DFT (r2SCAN) gives DyNiCuSi2 in No. 129 an electrical resistivity at 300 K of 14.6 μΩ-cm.
DFT (r2SCAN) predicts that SrRhGa2Al4 in P4/mmm has an electrical resistivity at 300 K of 12.8 μΩ-cm.
DFT (r2SCAN) gives Li4B3C5 in No. 25 an electrical resistivity at 300 K of 9.8 μΩ-cm.
DFT (r2SCAN) predicts that LiNiAl2 in No. 225 has an electrical resistivity at 300 K of 4.9 μΩ-cm.
DFT (r2SCAN) gives TiNbB4 in No. 191 an electrical resistivity at 300 K of 6.5 μΩ-cm.
DFT (r2SCAN) gives NiAl9 in P4/mmm an electrical resistivity at 300 K of 5.4 μΩ-cm.
DFT (r2SCAN) predicts that PbW2O6 in No. 225 has an electrical resistivity at 300 K of 10.0 μΩ-cm.
DFT (PBEsol) predicts that Sc3B3N in P-3m1 has an electrical resistivity at 300 K of 15.9 μΩ-cm.
DFT (r2SCAN) predicts that Zr2Si3 in No. 59 has an electrical resistivity at 300 K of 21.6 μΩ-cm.
DFT (r2SCAN) predicts that Sc2NS in No. 194 has an electrical resistivity at 300 K of 26.9 μΩ-cm.
DFT (r2SCAN) gives DyCu2Si2 in No. 139 an electrical resistivity at 300 K of 9.7 μΩ-cm.
DFT (PBEsol) gives CsTi4Ge4Te4 in Cmmm an electrical resistivity at 300 K of 26.0 μΩ-cm.